Computed values

Cl on O's site in amorphous In-Ga-Zn oxide (In:Ga:Zn = 5:1:3), at an O site originally bonded to In at 2.07 Å, Zn at 2.15 Å, In at 2.23 Å, In at 2.34 Å, Fermi level at the conduction band minimum, against ½Cl2 and ½O2 / DD-PBE0 (remark: a learned potential made the glass; not checked against measurements; one site in one model; may include the glass's own relaxation) / E_form, charge state +1 0.63 eV
HCOO/Ru(0001) with 1.3 EtCp nm⁻² preadsorbed, simulation cell of 1.59 nm² in the surface plane / r2SCAN+rVV10//rev-vdW-DF2 (remark: the same calculation in rev-vdW-DF2 missed its lab check on clean surfaces) / formation energy relative to H2O(g), CH4(g) and H2(g) 0.63 eV
AlH(N(CH3)3) adsorbed on W(110) / optB88-vdW//rev-vdW-DF2 (remark: the same calculation in rev-vdW-DF2 missed its lab check) / formation energy referenced to solid Al and gas-phase CH4, NH3 and H2 -0.15 eV
SiBrN(CH3)2 on Si-terminated C54-TiSi2(111) / r2SCAN+rVV10//rev-vdW-DF2 (remark: the same calculation in rev-vdW-DF2 missed its lab check) / formation energy relative to CH4(g), NH3(g), SiH4(g), HBr(g) and H2(g) 0.01 eV
single N-for-O substitution in a low-density model of amorphous InGaZnO4 at 4.75 g/cm³, threefold O site in the pristine host with Ga at 1.82 Å and In at 2.06 and 2.11 Å, EF = EC, ½N2 and ½O2 as references / DD-PBE0 (remark: a learned potential made the glass; not checked against measurements, and a related check on crystals missed; one site in one model) / E_form, charge state +1 6.52 eV / E_form, charge state -1 3.87 eV
N occupying the oxygen site in amorphous 2:1:2 In-Ga-Zn oxide, O site, d(O–Zn) = 2.03, 2.08 Å and d(O–In) = 2.11, 2.25 Å in the defect-free cell, EF = E_CBM, chemical potentials from ½N2 and ½O2 / r²SCAN (remark: a learned potential made the glass; not checked against measurements, and a related check on crystals missed; a single hole may be bound too weakly; one site in one model) / E_form, charge state 0 4.58 eV
O interstitial in 1:1:2 (In:Ga:Zn) amorphous In-Ga-Zn oxide, site that forms a peroxide in charge state 0, with one O bonded to Ga at 1.94 Å and Zn at 1.98 and 2.24 Å and the other to Zn at 2.09 and 2.22 Å, EF at the CBM, referenced to ½O2 / HISS (remark: a learned potential made the glass; not checked against measurements, and a related check on crystals missed; one site in one model) / E_form, charge state 0 0.79 eV / E_form, charge state -2 -2.28 eV
F occupying the oxygen site in amorphous 5:1:6 In-Ga-Zn oxide, former O site (4 × In, originally 1.99, 2.19, 2.20, 2.24 Å), EF at CB edge, vs. 1/2 F2 and 1/2 O2 / HSE (remark: a learned potential made the glass; not checked against measurements; one site in one model) / E_form, charge state +1 -0.76 eV / E_form, charge state -1 0.28 eV